Computed values

| compound | case | functional | remark | result |
|---|---|---|---|---|
| rock salt PbS | Rh-on-Pb substitution, 1 in 16 | PBEsol+SOC | doubtful | total magnetic moment per cell 0.883 Bohr magnetons; maximum local spin moment 0.287 Bohr magnetons; maximum magnitude of the site-projected orbital moment 0.069 Bohr magnetons |
| beta-KP2BiSe6 | Sn incorporated on the Bi sublattice, site fraction 1/4 | BEEF-vdW | - | total magnetic moment per cell 0.999 Bohr magnetons; maximum local spin moment 0.145 Bohr magnetons |